Relaxed structures from a DFT study of an adlayer of hfac on Al/Cu-terminated θ-CuAl2(101)

They can include metastable forms and reference structures, such as a clean host or a free molecule. Learned potentials proposed many of the starting structures, and made any amorphous part.

A slab (Al64C30Cu32F36H6O12), relaxed in rev-vdW-DF2 with the first 40 atoms held:
180
Lattice="14.366 0 0 -5.9777 13.0633 0 0 0 25" pbc="T T F"
Al 4.841 0.175 6
Al 9.481 1.808 6
Al -0.245 3.441 6
Al 4.395 5.074 6
Al 9.035 6.707 6
Al -0.691 8.339 6
Al 3.949 9.972 6
Al 8.589 11.605 6
Cu 0.677 1.055 6.348
Cu 5.317 2.688 6.348
Cu 9.958 4.321 6.348
Cu 0.232 5.954 6.348
Cu 4.872 7.587 6.348
Cu 9.512 9.22 6.348
Cu -0.214 10.852 6.348
Cu 4.426 12.485 6.348
Al 12.49 0.901 6.696
Al 2.764 2.534 6.696
Al 7.404 4.167 6.696
Al -2.322 5.8 6.696
Al 2.318 7.433 6.696
Al 6.958 9.066 6.696
Al -2.768 10.699 6.696
Al 1.872 12.332 6.696
Al 7.045 1.556 7.896
Al 11.685 3.189 7.896
Al 1.959 4.822 7.896
Al 6.599 6.455 7.896
Al -3.127 8.088 7.896
Al 1.513 9.721 7.896
Al 6.153 11.353 7.896
Al -3.573 12.986 7.896
Cu 4.492 1.402 8.244
Cu 9.132 3.035 8.244
Cu -0.594 4.668 8.244
Cu 4.046 6.301 8.244
Cu 8.686 7.934 8.244
Cu -1.04 9.567 8.244
Cu 3.6 11.2 8.244
Cu 8.24 12.833 8.244
Al 10.062 0.669 8.575
Al 0.321 2.305 8.572
Al 4.969 3.96 8.582
Al 9.479 5.557 8.579
Al -0.118 7.181 8.573
Al 4.5 8.823 8.644
Al 9.193 10.474 8.605
Al -0.682 12.076 8.611
Al 1.823 12.277 9.536
Al -2.394 5.731 9.57
Al 12.504 0.907 9.779
Al 2.698 2.599 9.803
Al 7.424 4.038 9.831
Al 7.013 9.079 9.796
Al 2.239 7.387 9.864
Al -2.749 10.59 9.916
Cu -1.457 3.422 10.066
Cu 3.168 5.015 10.21
Cu -1.869 8.184 10.191
Cu 7.365 11.585 10.191
Cu 3.626 0.274 10.288
Cu 8.382 1.701 10.261
Cu 7.796 6.726 10.325
Cu 2.72 9.91 10.257
Al 10.483 3.129 10.408
Al 5.21 6.6 10.409
Al 0.199 9.703 10.382
Al 5.832 1.513 10.467
Al 9.935 8.099 10.507
Al -5.005 13.049 10.511
Al 0.67 4.743 10.614
Al 4.54 11.571 10.664
Cu 0.377 2.282 11.257
Al 4.671 3.626 11.623
Al 9.428 5.441 11.588
Al -0.763 12.033 11.648
Al 4.456 8.777 11.723
Cu 7.46 0.016 11.777
Cu 6.649 5.21 11.806
Cu -2.772 6.531 11.816
Al -0.251 6.991 11.809
Al 9.071 10.336 11.767
Cu 6.288 10.313 11.858
Cu -3.406 11.952 11.909
Al 10.087 0.824 12.003
Cu 12.256 2.133 11.995
Cu 1.68 8.584 12.082
Al 2.979 6.291 12.295
Al 2.45 1.533 12.417
Al -1.927 9.391 12.379
Al 6.518 12.754 12.383
Al 8.082 2.776 12.46
Al 7.253 8.093 12.508
Al 1.54 10.904 12.777
O 9.107 4.224 13.017
Al 11.774 4.365 12.964
O 3.734 2.785 13.098
O 3.765 7.789 13.199
F -3.289 8.852 13.237
O -1.156 10.905 13.162
O -0.789 8.168 13.273
O 8.447 9.388 13.327
F 6.712 2.61 13.438
O 9.125 1.548 13.471
Al -0.253 1.843 13.669
O 2.486 5.399 13.749
F 3.227 10.745 13.89
O 6.646 7.4 14.022
C 2.634 8.349 13.988
O 1.563 1.412 14.124
F 5.446 4.761 14.137
O 13.332 0.185 14.222
C 10.012 4.285 14.2
F 9.55 6.623 14.205
C -0.099 10.809 14.205
F 5.792 0.134 14.44
C 4.113 2.837 14.438
F -3.912 11.058 14.432
C -0.64 8.416 14.607
C 8.773 9.391 14.685
C 9.429 1.919 14.768
C 3.19 9.526 14.75
F 6.375 10.931 14.773
C 5.007 3.745 14.873
C 9.44 5.48 14.948
C 2.231 6.059 14.89
F -0.702 6.098 15.021
C 2.201 7.396 15.028
O -0.844 2.854 15.053
C 9.866 3.138 15.095
F 4.451 9.387 15.12
C -0.297 9.625 15.063
C -0.337 12.016 15.098
F 8.11 5.277 15.158
C -4.597 10.167 15.151
C 2.336 1.35 15.285
C 6.978 7.791 15.263
C 12.736 0.073 15.435
C 3.52 1.966 15.401
F 2.918 12.784 15.429
F -2.469 7.274 15.512
C -1.115 7.311 15.496
C 7.979 8.626 15.603
F -1.604 12.023 15.596
C 8.9 1.009 15.838
F 1.302 4.075 15.764
F 2.468 9.929 15.793
C 6.375 11.747 15.858
F 4.976 6.708 15.954
H 1.932 7.789 16.005
C 12.934 2.412 16.139
F 5.546 3.746 16.069
C 1.997 5.183 16.102
F 9.994 5.701 16.145
H -0.213 9.753 16.142
F 7.621 1.344 16.156
H 10.024 3.338 16.156
F 0.491 12.005 16.162
F -5.033 12.715 16.178
C 12.538 1.095 16.334
H 4.035 1.884 16.357
C 6.122 7.251 16.405
F -4.172 10.137 16.405
F 5.15 11.704 16.427
C 1.762 0.678 16.502
F 3.164 4.755 16.664
H 8.146 8.822 16.66
F -2.033 4.619 16.756
F -0.703 7.455 16.767
F 7.229 11.228 16.776
F 9.609 1.089 16.988
F 1.329 5.818 17.085
F 1.017 1.544 17.249
F 6.753 6.312 17.157
F 2.721 0.207 17.322
H 12.064 0.836 17.278
C 12.719 3.425 17.253
F 5.784 8.248 17.274
F -0.53 3.635 17.985
F 11.752 3.005 18.111

A slab (Al64C30Cu32F36H6O12), relaxed in rev-vdW-DF2 with the first 40 atoms held:
180
Lattice="14.366 0 0 -5.9777 13.0633 0 0 0 25" pbc="T T F"
Al 4.841 0.175 6
Al 9.481 1.808 6
Al -0.245 3.441 6
Al 4.395 5.074 6
Al 9.035 6.707 6
Al -0.691 8.339 6
Al 3.949 9.972 6
Al 8.589 11.605 6
Cu 0.677 1.055 6.348
Cu 5.317 2.688 6.348
Cu 9.958 4.321 6.348
Cu 0.232 5.954 6.348
Cu 4.872 7.587 6.348
Cu 9.512 9.22 6.348
Cu -0.214 10.852 6.348
Cu 4.426 12.485 6.348
Al 12.49 0.901 6.696
Al 2.764 2.534 6.696
Al 7.404 4.167 6.696
Al -2.322 5.8 6.696
Al 2.318 7.433 6.696
Al 6.958 9.066 6.696
Al -2.768 10.699 6.696
Al 1.872 12.332 6.696
Al 7.045 1.556 7.896
Al 11.685 3.189 7.896
Al 1.959 4.822 7.896
Al 6.599 6.455 7.896
Al -3.127 8.088 7.896
Al 1.513 9.721 7.896
Al 6.153 11.353 7.896
Al -3.573 12.986 7.896
Cu 4.492 1.402 8.244
Cu 9.132 3.035 8.244
Cu -0.594 4.668 8.244
Cu 4.046 6.301 8.244
Cu 8.686 7.934 8.244
Cu -1.04 9.567 8.244
Cu 3.6 11.2 8.244
Cu 8.24 12.833 8.244
Al 10.012 0.641 8.569
Al 0.329 2.293 8.605
Al 4.974 3.907 8.568
Al 9.549 5.538 8.588
Al -0.16 7.172 8.569
Al 4.523 8.825 8.605
Al 9.168 10.438 8.568
Al -0.622 12.07 8.588
Al 12.461 0.898 9.62
Al -2.326 5.74 9.626
Al 2.289 7.43 9.62
Al 1.868 12.272 9.626
Al 2.766 2.521 9.862
Al 7.368 4.138 9.863
Al 6.96 9.053 9.862
Al -2.804 10.67 9.863
Cu 8.276 1.73 10.144
Cu 3.224 5.024 10.107
Cu -1.896 8.262 10.144
Cu 7.419 11.555 10.107
Cu 3.603 0.137 10.174
Cu 7.797 6.668 10.174
Cu -1.423 3.384 10.253
Cu 2.771 9.916 10.253
Al 5.704 1.555 10.434
Al 9.898 8.087 10.434
Al 10.316 3.148 10.472
Al 0.675 4.748 10.5
Al 0.144 9.68 10.472
Al 4.87 11.279 10.5
Al 5.265 6.444 10.562
Al -4.907 12.975 10.562
Al 9.957 0.526 11.586
Al 9.498 5.516 11.573
Al -0.215 7.058 11.586
Al -0.674 12.047 11.573
Al 4.965 3.795 11.712
Al 9.159 10.327 11.712
Cu 7.407 0.249 11.825
Al 0.153 2.1 11.818
Cu -2.765 6.78 11.825
Al 4.348 8.632 11.818
Cu 11.97 1.935 11.94
Cu 1.799 8.467 11.94
Cu 2.54 3.835 12.037
Cu 6.734 10.367 12.037
Cu 7.088 5.37 12.097
Cu -3.084 11.902 12.097
Al 2.472 6.247 12.219
Al 6.667 12.779 12.219
Al 7.482 2.74 12.331
Al 11.855 4.474 12.307
Al -2.69 9.272 12.331
Al 1.683 11.005 12.307
Al 2.86 1.278 12.468
Al 7.054 7.809 12.468
O 1.286 2.042 13.331
O 5.965 3.392 13.292
O 5.48 8.574 13.331
O -4.207 9.924 13.292
O 8.506 2.359 13.722
F -0.172 4.343 13.682
O -1.666 8.891 13.723
F 4.022 10.875 13.682
O 3.973 1.188 13.852
C 1.953 3.277 13.884
O 11.703 3.65 13.884
C 6.603 4.589 13.941
F 4.396 5.522 13.928
O 8.167 7.719 13.852
C 6.148 9.809 13.885
O 1.532 10.181 13.884
C -3.569 11.121 13.941
F 8.59 12.054 13.929
C 0.944 4.246 14.463
C 5.138 10.778 14.463
F 1.463 5.508 14.559
F 5.657 12.039 14.559
C 5.513 5.32 14.713
C -4.659 11.852 14.713
O 13.095 1.306 14.778
O 2.924 7.837 14.778
C 3.753 1.942 14.929
C 8.353 3.064 14.855
F 10.274 5.664 14.918
C 7.947 8.474 14.929
C -1.819 9.595 14.855
F 0.103 12.196 14.919
C 2.867 2.952 14.981
C 7.586 4.167 14.96
F -1.983 6.229 14.959
C 7.061 9.483 14.981
C -2.586 10.699 14.96
F 2.212 12.76 14.96
C 11.868 3.947 15.156
F 5.92 6.519 15.157
C 1.697 10.478 15.156
F -4.252 13.051 15.157
C 11.462 5.372 15.497
C 1.29 11.903 15.498
F 10.029 1.631 15.727
F 0.527 3.942 15.707
F -0.143 8.162 15.728
F 4.721 10.473 15.707
F 5.084 4.633 15.793
F -5.088 11.165 15.793
F 5.881 1.612 15.884
C 12.863 1.81 15.873
H 2.806 3.537 15.895
H 7.607 4.723 15.897
F 10.075 8.144 15.884
C 2.691 8.341 15.873
H 7 10.068 15.895
H -2.565 11.254 15.897
C 9.041 2.487 16.081
C 12.354 3.132 16.124
C -1.131 9.019 16.082
C 2.182 9.663 16.124
C 4.559 1.574 16.153
C 8.753 8.106 16.153
F 4.265 0.315 16.579
F 8.46 6.847 16.579
F 11.385 5.617 16.808
F 1.214 12.148 16.809
F 8.204 1.796 16.885
F 9.563 3.473 16.859
F 3.014 6.196 16.904
F -1.968 8.328 16.886
F -0.609 10.005 16.86
F 7.211 12.729 16.904
H 12.339 3.497 17.149
H 2.166 10.027 17.149
C 13.204 0.985 17.151
F 4.325 2.402 17.194
C 3.031 7.515 17.151
F 8.519 8.933 17.194
F 0.081 1.322 17.582
F 4.275 7.85 17.581
F 12.337 1.234 18.16
F 2.165 7.765 18.16
